Simulation summary

With r2SCAN+rVV10, we obtain for (Mg, Zr) co-doped layered hexagonal GaN with 8.33% Mg and 8.33% Zr on the cation sites, layers held flat (εxx = εyy = +2% referred to the wurtzite phase's (0001) plane, one SQS realization, Ga₄₀Mg₄Zr₄N₄₈) an ECN of N of 3.4 and a mean bond length around N of 1.925 Å.
Calculations on Be-Si codoped zincblende GaN with 12.5% and 12.5% of the cations replaced, respectively (cell and ions relaxed to zero stress, single Ga₃₆Be₆Si₆N₄₈ SQS cell) with r2SCAN+rVV10 yield an ECN of N of 3.8 and a mean bond length around N of 1.885 Å.